First-principles data

Within WC, SnCu2BaS4 in I222 (at 2 GPa) is found to have a calculated band gap of 0.69 eV. In experiments on SnCu2BaS4 (trigonal, P31) at ambient pressure, the band gap is 1.96 eV.

CaH2F4 in Fddd was studied in hybrid DFT (HSE06), where its calculated band gap equals 10.00 eV.

Within hybrid DFT (HSE06), Sn2InAg4Sb in I4/mmm is found to have a calculated band gap of 0.00 eV.

Within GW (G₀W₀@PBEsol), Ca2SnGeO6 in I4/m is found to have a calculated band gap of 3.98 eV.

Pd3ScB in Pm-3m (with the lattice vectors of LaPd3B) was studied in PBEsol+U, where its calculated band gap equals 0.00 eV.

Ga2Al4P3Sb3 in P-4m2 (P-4m2 order with 22% unlike pairs) was studied in PBE0-1/3, where its calculated band gap equals 2.22 eV.

AlMg2SbN4 in Pmn2_1 ([001] axis strained by +1.5%, remaining dimensions unchanged) was studied in hybrid DFT (HSE06), where its calculated band gap equals 3.03 eV.

Nb3HfSi2Ge2 in Pm (+3.6% shear deformation between [001] and [010]) was studied in LAK, where its calculated band gap equals 0.00 eV.